First-principles data

* Ag2ZnSnCl6 [R3]: r2SCAN conduction-band effective mass 0.92 mₑ
* orthorhombic Sn2IF3 [C2221]: r2SCAN conduction-band effective mass 0.49 mₑ
* monoclinic GaH2P3O10·2H2O [P2/c]: r2SCAN+rVV10 conduction-band effective mass 0.51 mₑ
* rhombohedral Ca2La3Sb3O14 [R-3m]: r2SCAN conduction-band effective mass 0.45 mₑ
* KV2AsO8 [C2/m]: r2SCAN conduction-band effective mass 2.80 mₑ
* triclinic K2Bi2O5 [P1]: r2SCAN conduction-band effective mass 2.00 mₑ
* wurtz-stannite Li2CdSnS4: r2SCAN conduction-band effective mass 0.31 mₑ
* orthorhombic RbCuCdSe2 [Cmme]: r2SCAN+rVV10 conduction-band effective mass 0.30 mₑ
* rhombohedral CoSi(BO3)2 [R-3]: r2SCAN+U conduction-band effective mass 25.00 mₑ
* monoclinic CsAlP2Se3S4 [C2]: r2SCAN+rVV10 conduction-band effective mass 0.82 mₑ
* CsRbNaCl3 [P21/m]: r2SCAN+rVV10 conduction-band effective mass 0.44 mₑ
* monoclinic LiGd(CN2)2 [P21/m]: r2SCAN conduction-band effective mass 25.00 mₑ
* monoclinic indium niobate (InNbO4) [P2/c]: r2SCAN conduction-band effective mass 1.60 mₑ
* Sr2FeSbO6 [P21/c]: r2SCAN+U conduction-band effective mass 2.50 mₑ
* trigonal SrRhRuO6 [P312]: r2SCAN conduction-band effective mass 1.30 mₑ
* monoclinic C8H6AgN3O2 [P21/c]: r2SCAN+rVV10 conduction-band effective mass 4.10 mₑ